First-principles data

We ran r2SCAN+U+rVV10 on Cs3RbMn2I8 [P-3m1, No. 164] and found that its I 5p orbital occupancy per atom is 5.7 and its centre of gravity of the occupied I 5p states with respect to the top of the valence band is -1.15 eV.
We ran r2SCAN+rVV10 on Ge2OF4 [Cc, No. 9] and found that its E above hull is 121 meV atom⁻¹, its E_coh per atom is 4.27 eV/atom and its theoretical density is 3.45 g/cm^3.